DFT results

1. Si-terminated fluorite CoSi2(111)/Cl/Si-terminated fluorite CoSi2(111) junction with 8.2 Cl atoms/nm², listed from the bottom up, close-packed rows parallel, the two leads aligned: r2SCAN (remark: an idealized interface; a lead's crystal is distorted beside the interface; a lower structure may exist) mean Bader charge of the interlayer's Cl atoms -0.77 e, closest Cl-Si approach 2.06 Å, closest Cl-Co approach 3.73 Å